Simulation summary

| crystal | case | functional | remark | result |
|---|---|---|---|---|
| β-Si3N4(0001) (6.0 NH2/nm², 6.0 NH/nm²) | N atom (in H4NSi; bonded to 2 H and Si; accepting an H bond from N) of the adsorbed product of the step N-SiH2I* + NH3 → N-SiH2(NH2)* + HI (earlier: SiH2I2 binds at N-H and loses I as HI), coverage = 0.67/nm2 | r²SCAN ΔSCF on r²SCAN+rVV10 geometries | its lab check passed, but had no case like this; the product may have lower forms | N 1s XPS peak position on a binding-energy scale zeroed at the adsorbate-free surface's vacuum level and calibrated with one measured line 403.24 eV; N 1s core-level shift with respect to the substrate line 2.82 eV; initial-state contribution to the substrate-referenced nitrogen 1s binding-energy shift 1.44 eV; screening component of the substrate-referenced nitrogen 1s binding-energy shift 1.38 eV |
| amorphous SiO2 with a surface OH density of 4.1 nm⁻² | N atom (in C4H12N2Zr; bonded to 2 C and Zr; one of 2 alike) of the adsorbed product of the step O-H* + O-Zr(NMe2)3* → (O)2Zr(NMe2)2* + HNMe2 (earlier: Zr(NMe2)4 binds at O-H and loses NMe2 as HNMe2), coverage = 0.69/nm2 | r²SCAN ΔSCF on r²SCAN+rVV10 geometries | its lab check passed, but had no case like this; one small patch, and a learned potential made the glass; the surface is metastable, as it has a lower form; the product may have lower forms | N 1s XPS peak position on a binding-energy scale zeroed at the adsorbate-free surface's vacuum level and calibrated with one measured line 403.44 eV |